Simulation summary

We ran r2SCAN+rVV10 on Sr4SbAsI2 [No. 10] and found that its ΔE(VB1–VB2) is 0.09 eV. When La6O8Se [No. 148] is calculated with r2SCAN meta-GGA, the electron density-of-states effective mass is 1.9 mₑ, the NC (300 K) is 6.8e+19 cm⁻³, the energy difference between the first and second conduction bands is 0.06 eV, the hole mass is 3.3 mₑ, the hole DOS effective mass is 7.7 mₑ and the VB effective density of states at 300 K is 5.3e+20 cm⁻³. We ran r2SCAN meta-GGA on Hf3Ni2PdAl3 [P-62m] and found that its N(EF) with SOC is 0.36 per eV per atom. When Mg3Pd3In [No. 166] is calculated with r2SCAN meta-GGA, the position of the reflectivity dip is 440 nm and the reflectance at the dip is 37 %. When Ce2Ti2O5Se2 [No. 139] is calculated with HSE06 hybrid DFT, the magnitude of the largest Ce magnetic moment within atomic spheres is 0.95 μB. When LuRuB4 [Pbam] is calculated with r2SCAN meta-GGA, the average interband contribution to Im(ε) in the 800–2500 nm range is 21. When Mo2OF8 [No. 12] is calculated with r2SCAN+U+rVV10, the magnetic moment at the Mo site is 0.56 μB and the magnetic moment at the O site is -0.24 μB. When MoRu6Al5 [No. 65] is calculated with r2SCAN meta-GGA, the unscreened free-carrier plasma energy ħω_p is 4.41 eV, the minimum unscreened plasma energy over polarizations is 4.13 eV, the lowest-energy plasmon is 22.51 eV, the solar absorptivity of the opaque material is 47 %, the T_lum (film thickness 10 nm) is 20 % and the spectral extent of optical hyperbolicity is 0.00 eV.